Q: What does DFT-PBEsol give for CaTl2Se2O8 (R-3m) (remark: doubtful: two programs disagree under PBEsol)?
A: The m_e* is 0.64 m_e.

Task: estimate the TASK result for Zn3Al2S5Se (R3).
Answer: m_e* 0.28 m_e